Formula, Space group, Method, Reflectance at 450 nm [%], Reflectance at 550 nm [%], Reflectance at 633 nm [%], Reflectance at 650 nm [%]
MgTiAl2, No. 123, r2SCAN, 50, 52, 52, 51
CaSc2Ru, No. 123, r2SCAN, 40, 44, 48, 50
SrRuZn2Ga, No. 123, r2SCAN, 40, 36, 30, 28
Pt2NiAl, No. 225, r2SCAN, 49, 42, 42, 43
ordered Hf0.75Zr0.25Ir3, No. 123, r2SCAN, 46, 47, 53, 52
Sr3Cu4Si2, C2/m, r2SCAN, 50, 55, 57, 58
YbBeH4, No. 15, r2SCAN, 13, 18, 16, 16
TaPd, No. 129, r2SCAN, 55, 55, 53, 53
SrAu2Sn2, No. 129, r2SCAN, 47, 50, 57, 58
Mg2InN, No. 166, r2SCAN, 60, 67, 69, 69
ScNi9Al2, No. 123, r2SCAN, 56, 66, 66, 66
Hf2MoAl, No. 225, r2SCAN, 51, 46, 50, 52
BaMg2Si, No. 129, r2SCAN, 52, 52, 48, 47
In5Te, No. 65, r2SCAN, 73, 73, 75, 75
Ag2Br2F, Pnma, r2SCAN, 5, 21, 29, 29
η-Ti3N2, No. 166, r2SCAN, 51, 58, 58, 57
Hf2RhAu6, C2/m, r2SCAN, 50, 51, 52, 53
BaAg2Sn2, No. 139, r2SCAN, 40, 68, 73, 73
Sc4Cu2AuZn, No. 166, r2SCAN, 35, 37, 45, 46
Sc2AuAl3, No. 25, r2SCAN, 47, 50, 53, 54
BaZn2SnBi, P4/nmm, r2SCAN+rVV10, 56, 58, 57, 57
BaRuZn3, No. 74, r2SCAN, 34, 40, 52, 52
Ni2RhZn3, No. 65, r2SCAN, 52, 58, 59, 60
Li2AuBi, F-43m, r2SCAN, 43, 38, 40, 39
Cu2TeBr, No. 99, r2SCAN+rVV10, 16, 19, 30, 31
AgGe3Te4, No. 44, r2SCAN+rVV10, 67, 70, 70, 69
BaAgBi, No. 187, r2SCAN+rVV10, 38, 49, 51, 50
CsPb2F7, No. 65, r2SCAN, 4, 2, 20, 24
Nb2NiIr, No. 123, r2SCAN, 62, 66, 64, 64
Nb4ZnC2, No. 63, r2SCAN, 48, 49, 53, 53
Li5Tl2, No. 166, r2SCAN, 34, 60, 70, 71
TiPt9Zn2, P4/mmm, r2SCAN, 64, 69, 65, 64